| Formula | Space group | Theory | Remark | Highest phonon wavenumber at q = 0 (without LO–TO splitting) [cm-1] |
|---|---|---|---|---|
| Mg2Hg2SeTe3 | P-4m2 | HSE06 hybrid DFT | without LO-TO splitting | 285 |